DFT results

We ran r²SCAN on YGeTe3 (P21/m) and found that its E_form is -0.76 eV atom⁻¹.